First-principles data

## Ca2HgRh2 (Immm), same cell size and shape as Ca2Rh2Zn
optB88-vdW results
electronic density of states near the Fermi level (within about 0.2 eV): 0.542 states/eV per atom

## Pd2CuIn (P4/mmm)
PBEsol results
electronic density of states near the Fermi level (within about 0.2 eV): 0.227 states/eV per atom
average Fermi velocity: 6.406 10⁵ m/s
G_Hill: 65.65 GPa
isotropic Young's modulus in the Voigt–Reuss–Hill (VRH) scheme: 173.5 GPa
elastic stiffness coefficient c11: 226.9 GPa
elastic stiffness coefficient c12: 121.0 GPa

## AsGa3InSb3 (R3m), -4.5% biaxial strain parallel to (0001)
PBEsol results
electronic density of states near the Fermi level (within about 0.2 eV): 0.116 states/eV per atom
energy relative to the unstrained structure: 41.91 meV/atom
mean biaxial stress (tension positive): -5.438 GPa

## LaNi3Ag2 (Cmmm), on the lattice of LaNi3Cu2
PBEsol results
electronic density of states near the Fermi level (within about 0.2 eV): 0.544 states/eV per atom
directionally averaged bare plasma frequency: 3.863 eV
bulk resistivity × MFP, directional mean: 13.93 10⁻¹⁶ Ω m²

## WAg3 (Pmmm)
SG4 results
electronic density of states near the Fermi level (within about 0.2 eV): 0.583 states/eV per atom
average Fermi velocity: 4.156 10⁵ m/s

## YPd (Cmcm), -2.4% uniaxial strain along [010]
HSE03 results
electronic density of states near the Fermi level (within about 0.2 eV): 0.570 states/eV per atom
average Fermi velocity: 5.255 10⁵ m/s
energy relative to the unstrained structure: 3.327 meV/atom
uniaxial stress (tension positive): -1.986 GPa

## RhPt2Mg3 (P4/mmm)
r2SCAN results
electronic density of states near the Fermi level (within about 0.2 eV): 0.245 states/eV per atom

## 1T-SiTe2 (P-3m1)
PBEsol results
remark: doubtful
electronic density of states near the Fermi level (within about 0.2 eV): 0.448 states/eV per atom
average Fermi velocity: 5.834 10⁵ m/s

## CaCuO2 (P4/mmm), +1% biaxial strain parallel to (100)
HSE06 results
electronic density of states near the Fermi level (within about 0.2 eV): 0.140 states/eV per atom
energy relative to the unstrained structure: 1.423 meV/atom
mean biaxial stress (tension positive): 1.900 GPa

## RuSi (Cmcm), same cell size and shape as PtSi
r2SCAN-L results
electronic density of states near the Fermi level (within about 0.2 eV): 0.945 states/eV per atom
average Fermi velocity: 3.688 10⁵ m/s

## Cu4Hg (I4/m)
HSE06 results
electronic density of states near the Fermi level (within about 0.2 eV): 0.227 states/eV per atom

## stannite Cu2MnSnSe4 (I-42m), +1% biaxial strain in the (001) plane
r2SCAN results
electronic density of states near the Fermi level (within about 0.2 eV): 0.043 states/eV per atom
spin polarisation of the electronic states near the Fermi level: 58.49 %
largest atomic spin magnetic moment: 4.411 μB
energy relative to the unstrained structure: 0.954 meV/atom
mean biaxial stress (tension positive): 0.643 GPa

## CMgTi2 (P63/mmc)
PBEsol results
electronic density of states near the Fermi level (within about 0.2 eV): 0.763 states/eV per atom
G_Hill: 33.89 GPa
isotropic Young's modulus in the Voigt–Reuss–Hill (VRH) scheme: 91.48 GPa
elastic stiffness coefficient c11: 233.1 GPa
elastic stiffness coefficient c12: 76.34 GPa
elastic stiffness coefficient c13: 31.25 GPa

## As2C2TaTi3 (P3m1)
TM results
electronic density of states near the Fermi level (within about 0.2 eV): 0.497 states/eV per atom

## AgCoV4 (P4/mmm)
HSE06 results
electronic density of states near the Fermi level (within about 0.2 eV): 0.795 states/eV per atom

## MoSi6TaW (Fmm2)
PBEsol results
electronic density of states near the Fermi level (within about 0.2 eV): 0.279 states/eV per atom
G_Hill: 168.8 GPa
isotropic Young's modulus in the Voigt–Reuss–Hill (VRH) scheme: 400.8 GPa
polycrystalline Poisson's ratio ν (Hill average): 0.187
speed of sound (longitudinal, polycrystalline): 7.184 km s⁻¹
transverse acoustic velocity v_T in polycrystalline form: 4.458 km s⁻¹

## NTi (P63/mmc)
TPSS results
electronic density of states near the Fermi level (within about 0.2 eV): 0.506 states/eV per atom
average Fermi velocity: 4.723 10⁵ m/s
energy difference ΔE vs. the rock salt (B1) structure: 172.6 meV/atom

## MoS3TeZr (P3m1), at p = 4 GPa
LDA results
electronic density of states near the Fermi level (within about 0.2 eV): 0.666 states/eV per atom
largest atomic spin magnetic moment: 0.000 μB

## Zr5Mo (C2/m), +2.4% biaxial strain in the (001) plane, other dimensions held
HSE06 results
electronic density of states near the Fermi level (within about 0.2 eV): 0.941 states/eV per atom
energy relative to the unstrained structure: 17.91 meV/atom
mean biaxial stress (tension positive): 5.196 GPa

## Ba2AgAu4Sb3 (P-4m2)
vdW-DF-cx results
electronic density of states near the Fermi level (within about 0.2 eV): 0.280 states/eV per atom

## AuTi2Zn (I4/mmm), same cell size and shape as Ti2PdZn
WC results
electronic density of states near the Fermi level (within about 0.2 eV): 1.019 states/eV per atom
average Fermi velocity: 4.160 10⁵ m/s

## NiAuIn (Imma), +3% uniaxial strain along [010], other dimensions held
WC results
electronic density of states near the Fermi level (within about 0.2 eV): 0.431 states/eV per atom

## AuCuSb (F-43m)
LDA results
electronic density of states near the Fermi level (within about 0.2 eV): 0.325 states/eV per atom
average Fermi velocity: 9.726 10⁵ m/s

## GaGeMn (P4/nmm)
HSE06 results
electronic density of states near the Fermi level (within about 0.2 eV): 0.220 states/eV per atom
spin polarisation of the electronic states near the Fermi level: 2.45 %
largest atomic spin magnetic moment: 4.023 μB
experiment: ordered moment 1.66 μB (Cu2Sb type, for Mn, M(I) site)

## IrMgRhSc (F-43m)
HSE12s results
electronic density of states near the Fermi level (within about 0.2 eV): 0.297 states/eV per atom
average Fermi velocity: 10.47 10⁵ m/s

## Al2TiV (P4/mmm)
WC results
electronic density of states near the Fermi level (within about 0.2 eV): 0.737 states/eV per atom
average Fermi velocity: 3.191 10⁵ m/s

## NbH (Cccm)
HSE06 results
electronic density of states near the Fermi level (within about 0.2 eV): 0.203 states/eV per atom
average Fermi velocity: 7.668 10⁵ m/s

## PtNi2Al3 (P4/mmm)
GAM results
electronic density of states near the Fermi level (within about 0.2 eV): 0.394 states/eV per atom

## NiAs-type PtSn (P63/mmc), +1.6% biaxial strain in the (11-20) plane, other dimensions held
PBEsol results
electronic density of states near the Fermi level (within about 0.2 eV): 0.387 states/eV per atom
average Fermi velocity: 9.324 10⁵ m/s
energy relative to the unstrained structure: 10.50 meV/atom
mean biaxial stress (tension positive): 4.996 GPa

## As4Mo2TaW (Pmm2)
HSE06 results
electronic density of states near the Fermi level (within about 0.2 eV): 0.389 states/eV per atom

## Ir2La (Fd-3m), same cell size and shape as NdIr2
r2SCAN results
electronic density of states near the Fermi level (within about 0.2 eV): 0.474 states/eV per atom

## Ga3AlNAs3 (Cm)
LDA results
electronic density of states near the Fermi level (within about 0.2 eV): 0.062 states/eV per atom